## FeGa₂Te₄ in #111, -1.2% strain applied along the [001] axis
TM results
remark: not the ground state
density of states within about 0.2 eV of the Fermi level: 0.124 states/eV per atom
spin polarisation near the Fermi level: 13.73 %
largest spin moment on one atom: 3.200 μB

## TaNbCu₃Al₃ in #99
mBEEF results
density of states within about 0.2 eV of the Fermi level: 0.505 states/eV per atom

## CuVO3 in Cmcm
PBEsol+SOC results
density of states within about 0.2 eV of the Fermi level: 0.287 states/eV per atom

## Sc2SeS in R3m
DFT (LDA) results
density of states within about 0.2 eV of the Fermi level: 0.204 states/eV per atom
mean Fermi velocity: 2.897 10⁵ m/s